First-principles data

| formula | space group | functional | result | lab value |
|---|---|---|---|---|
| CsGaTe$_{2}$ | I4/mcm | r²SCAN+rVV10 | theoretical density 5.21 g/cm^3; decomposition energy ΔE$_{d}$ (compound minus competing phases) 34 meV/atom; cohesive energy per atom 3.07 eV/atom | - |
| Mg$_{3}$Pt$_{3}$Sn$_{2}$Ge | Imm2 | r2SCAN | theoretical density 8.93 g/cm^3; decomposition energy ΔE$_{d}$ (compound minus competing phases) 17 meV/atom; cohesive energy per atom 4.30 eV/atom; D(E$_{F}$) 0.42 per eV per atom | - |
| Mg$_{2}$PdGa | F-43m | r2SCAN | theoretical density 5.70 g/cm^3; decomposition energy ΔE$_{d}$ (compound minus competing phases) 103 meV/atom; cohesive energy per atom 2.99 eV/atom; D(E$_{F}$) 0.25 per eV per atom | - |
| KBiTe$_{2}$ | R-3m | rev-vdW-DF2 | theoretical density 5.69 g/cm^3; decomposition energy ΔE$_{d}$ (compound minus competing phases) -58 meV/atom | - |
| Hg2SO4 | P2/c | r²SCAN+rVV10 | theoretical density 7.20 g/cm^3; decomposition energy ΔE$_{d}$ (compound minus competing phases) -59 meV/atom; cohesive energy per atom 3.36 eV/atom | - |
| LiCdTaS$_{4}$ | I-4 | r2SCAN | theoretical density 3.94 g/cm^3; decomposition energy ΔE$_{d}$ (compound minus competing phases) 63 meV/atom; cohesive energy per atom 4.26 eV/atom | - |
| sodium tetrachlorobismuthate | P-1 | r²SCAN+rVV10 | theoretical density 4.05 g/cm^3; decomposition energy ΔE$_{d}$ (compound minus competing phases) -8 meV/atom; cohesive energy per atom 3.03 eV/atom | - |
| H2OF3 | P2 | r²SCAN+rVV10 | theoretical density 2.03 g/cm^3; decomposition energy ΔE$_{d}$ (compound minus competing phases) 35 meV/atom; cohesive energy per atom 2.82 eV/atom | - |
| NaLiTa$_{2}$O$_{6}$ | P4$_{2}$/nmc | r2SCAN | theoretical density 7.36 g/cm^3; decomposition energy ΔE$_{d}$ (compound minus competing phases) 10 meV/atom; cohesive energy per atom 6.47 eV/atom | - |
| NbW | Cmmm | r2SCAN | theoretical density 13.65 g/cm^3; decomposition energy ΔE$_{d}$ (compound minus competing phases) 10 meV/atom; cohesive energy per atom 7.25 eV/atom; D(E$_{F}$) 0.58 per eV per atom | - |
| NaSr2AuO4 | P4/mmm | r2SCAN | theoretical density 6.46 g/cm^3; decomposition energy ΔE$_{d}$ (compound minus competing phases) -23 meV/atom; cohesive energy per atom 4.43 eV/atom | - |
| ZnSi$_{2}$O$_{5}$ | Cccm | r2SCAN | theoretical density 2.89 g/cm^3; decomposition energy ΔE$_{d}$ (compound minus competing phases) 36 meV/atom; cohesive energy per atom 5.78 eV/atom | - |
| Y$_{2}$Rh$_{3}$PdPb$_{2}$ | P-4m2 | r2SCAN | theoretical density 10.96 g/cm^3; cohesive energy per atom 4.90 eV/atom; D(E$_{F}$) 0.603 per eV per atom | - |
| LiSrBiTe | I4/mmm | PBE | theoretical density 5.92 g/cm^3; decomposition energy ΔE$_{d}$ (compound minus competing phases) 37 meV/atom; cohesive energy per atom 3.07 eV/atom; D(E$_{F}$) 0.23 per eV per atom | - |
| barium gallate | I-4 | r2SCAN | theoretical density 4.89 g/cm^3; cohesive energy per atom 5.12 eV/atom | - |
| BaBi$_{3}$ | Pm-3m | r²SCAN+rVV10 | theoretical density 9.52 g/cm^3; cohesive energy per atom 3.03 eV/atom; D(E$_{F}$) 0.512 per eV per atom | - |
| Lu$_{2}$NiSn$_{6}$ | Cmmm | r²SCAN+rVV10 | theoretical density 9.00 g/cm^3; decomposition energy ΔE$_{d}$ (compound minus competing phases) -14 meV/atom; cohesive energy per atom 4.32 eV/atom; D(E$_{F}$) 0.30 per eV per atom | - |
| Na$_{4}$CdSb$_{2}$ | R-3m | r²SCAN+rVV10 | theoretical density 3.19 g/cm^3; decomposition energy ΔE$_{d}$ (compound minus competing phases) 65 meV/atom; cohesive energy per atom 2.07 eV/atom | - |
| ThTe3 | Cmcm | rev-vdW-DF2 | theoretical density 8.06 g/cm^3; D(E$_{F}$) 0.352 per eV per atom | ThTe3 (monoclinic, P21/m): density = 7.44 g/cm³ (X-ray) |
| LuCoC2 | Amm2 | r²SCAN+rVV10 | theoretical density 9.59 g/cm^3; decomposition energy ΔE$_{d}$ (compound minus competing phases) -56 meV/atom; cohesive energy per atom 6.65 eV/atom; D(E$_{F}$) 0.38 per eV per atom | - |
| MgCd(SCN)$_{4}$ | P2$_{1}$ | r2SCAN | theoretical density 1.50 g/cm^3; cohesive energy per atom 4.67 eV/atom | - |
| Ca2AlSbO6 | P21/c | r2SCAN | theoretical density 4.90 g/cm^3; decomposition energy ΔE$_{d}$ (compound minus competing phases) -12 meV/atom; cohesive energy per atom 5.53 eV/atom | - |
| lead(II) tellurite | Cc | r2SCAN | theoretical density 6.87 g/cm^3; decomposition energy ΔE$_{d}$ (compound minus competing phases) 17 meV/atom; cohesive energy per atom 3.92 eV/atom | PbTeO3 (plumbotellurite): density = 7.16 g/cm³ (X-ray) |
| PuPt$_{4}$Ge$_{12}$ | Im-3 | r2SCAN | theoretical density 9.78 g/cm^3; decomposition energy ΔE$_{d}$ (compound minus competing phases) 22 meV/atom; cohesive energy per atom 4.62 eV/atom; D(E$_{F}$) 0.56 per eV per atom | - |